Q: What does PBEsol+D3(BJ) give for a sheet of orthorhombic GaSeF in No. 58 (1 layer)?
A: The ionization potential is 7.6 eV.

Q: What does rVV10 give for the point defect B_C in hexagonal V₄ZnGeC₂ in No. 187 (1 in 8) (remark: doubtful: it includes the strain energy of another functional's geometry)?
A: The substitution energy is 0.6 eV.

In experiments on undoped B4C (R-3m), the band gap is 2.09 eV (optical measurements).
Task: estimate the r²SCAN result for the point defect Ge_C (site 1 of 3) in monoclinic B₄C in No. 8 (1 in 12).
Answer: computed widest gap in the density of states around EF 3.144 eV and computed energy gap between occupied and unoccupied states 3.144 eV

Task: estimate the r²SCAN result for the (100) surface of Ba2SbSnP in P21/m (7.4 Å film).
Answer: computed energy band gap 0.5 eV

Task: estimate the LDA result for H substituting for O in scheelite-type SrMoO4 in I41/a (2.5% H) (remark: doubtful: differences from other cells or methods may come from unequal k-meshes, smearings or other settings).
Answer: maximum local spin moment 0.621 Bohr magnetons

Q: What does HSE06 give for the point defect Au_Si (site 2 of 3) in cubic Fe₁₁Si₅ in No. 221 (1 in 10)?
A: The density of states within about 0.4 eV of the Fermi energy is 0.342 states/eV per atom, the spin polarisation in the vicinity of the Fermi level is -31.56 %, the net magnetic moment of the simulation cell (spin only) is 57.19 Bohr magnetons and the maximum local spin moment is 3.116 Bohr magnetons.

Q: What does PET-OMat-S (machine-learned potential) give for the neutral point defect V_As (site 3 of 3) in orthorhombic ordered AlP₀.₂₅As₀.₇₅ in No. 31 (32-atom cell, from the pure elements)?
A: The energy of formation is 3.6 eV.

Task: estimate the TM result for a (110) slab of tetragonal ZrTa₂NbN₄ in No. 99 (11.0 Å film).
Answer: work function 2.7 eV

Task: estimate the rMS-RPBEl result for a (110) slab of tetragonal Fe₂PtAu in No. 123 (3.8 Å film).
Answer: density of states within about 0.2 eV of the Fermi energy 0.769 states/eV per atom, spin polarisation in the vicinity of the Fermi level -54.85 % and maximum local spin moment 3.161 Bohr magnetons

Task: estimate the r2SCAN+D3(BJ) result for a sheet of tetragonal SrHI in No. 129 (2 layers).
Answer: ionization potential 6.6 eV

Q: What does HSE06 give for hexagonal CaPtO₃ in No. 182?
A: The mass per unit volume is 6.833 g/cc, the average nearest-neighbor distance is 2.092 angstrom, the lattice parameter a is 5.396 angstrom, the length of lattice vector c is 5.459 angstrom and the average distance d_avg from Pt to the 6 nearest atoms is 2.015 angstrom.

Q: What does PBEsol give for the point defect Sb_Ta in Ta₂AlC MAX phase in No. 194 (1 in 16)?
A: The density of states within about 0.4 eV of the Fermi energy is 0.354 states/eV per atom.

Q: What does r²SCAN give for the point defect Zr_Ti in trigonal Ba₃ScTi₂O₉ in No. 164 (1 in 4)?
A: The lattice parameter a is 5.788 angstrom, the length of lattice vector c is 7.099 angstrom, the average bond length at the dopant site (6 nearest neighbors) is 2.094 angstrom and the relative change in volume per atom is 2.647 %.

Task: estimate the r²SCAN result for the point defect Cl_S (next to 4 Ba and 2 La) in rhombohedral Ba₅La₃S₈ in No. 166 (1 in 16).
Answer: density of states within about 0.4 eV of the Fermi energy 0.396 states/eV per atom

Q: What does r2SCAN+SOC give for Nb4WC2N3 in P3m1?
A: The ΔHf is -0.7 eV per atom.

Task: estimate the r²SCAN result for a neutral Sb vacancy in Au3Sb2 in P21/c (30-atom cell).
Answer: density of states within about 0.4 eV of the Fermi energy 0.368 states/eV per atom